Simulation summary

formula	space group	case	method	result	experimental value
K3MnO4	I-42m	-	r²SCAN+U	mass density 2.69 g/cm³; energy relative to the most stable decomposition products 67 meV per atom	K3MnO4 (phase not stated): density = 2.78 g/cm³
KCuS	Pnma, No. 62	-	DFT-HSE06	calculated E_g (direct) 3.00 eV	-
ZnSbO₂Cl	P4mm, No. 99	(100) surface plane	HSE06, with the vacuum from r²SCAN+rVV10	HSE06 ionization potential 7.25 eV; electron affinity χ calculated with HSE06 4.20 eV	-
NpOSe	P4/nmm, No. 129	-	the free ion's multiplets	free-ion μ_eff of the f ion at 300 K 3.8 μ_B	-
perovskite HgTiO₃	R-3c, No. 167	(01-15) surface plane	r²SCAN+rVV10	electron affinity χ from a semilocal functional 4.44 eV; E_vac − E_VBM (semilocal DFT) 6.26 eV	-
TbRuSi	P4/nmm, No. 129	(001) surface plane	RPBE	RPBE E_ads(N₂, molecular) -0.30 eV	-
HfO2: the (−111) surface of monoclinic HfO2 with 3 O and 2 H added, structure 83c798	-	-	PBEsol	energy relative to the initial configuration -0.54 eV	-
Rh₂FeIn	Fm-3m, No. 225	-	DFT-r2SCAN	calculated band-gap energy 0.0 eV	-
Fe₅GaSi₄	R-3m, No. 166	(10-110) surface plane	RPBE	RPBE ΔE_ads(*H) -0.17 eV; CH₃ adsorption energy using the revised PBE functional of Hammer, Hansen and Nørskov 1.01 eV; energy of adsorption of H minus that of CH₃ using the Hammer–Hansen–Nørskov revised PBE (RPBE) functional -1.18 eV	-
KLu2AgS4	R3m	-	DFT-r2SCAN	formation enthalpy -1.8 eV atom⁻¹	-
Ni₂FeTe₂	P2₁/m, No. 11	-	DFT-r2SCAN	largest atomic magnetic moment 3.10 μ_B; μ_0M 0.00 T; Fermi-level spin polarization magnitude 0.0 %; min(E_non-FM) − E_FM -23 meV per magnetic atom	-
Pd₂ZrGa	Fm-3m, No. 225	(111) surface plane	DFT-r2SCAN	specific surface energy 1.6 J/m^2	-